formula, system, theory, remark, "Ru 3d5/2 binding energy (referenced to the Fermi level, calibrated to one measured line) [eV]", Ru 3d5/2 core-level shift with respect to the substrate line [eV], "Ru 3d5/2 XPS shift due to initial-state effects, measured from the substrate's own peak [eV]", final-state (screening) contribution to the Ru 3d5/2 binding energy shift from the substrate line [eV]
pristine Ru(0001), "surface Ru atom (bonded to 9 Ru, and to Cl and W of the adsorbate; 0.1 Å above the adsorbate-free surface's top heavy atom; one of 2 alike) beside reacted WCl6 (split into Cl4W (on Ru) and 2 × Cl (on Ru)), coverage 0.99 per nm²", r2SCAN ΔSCF on r2SCAN+rVV10 geometries, "its lab check passed, but had no case like this; other products may be lower", 279.73, -0.26, -0.24, -0.02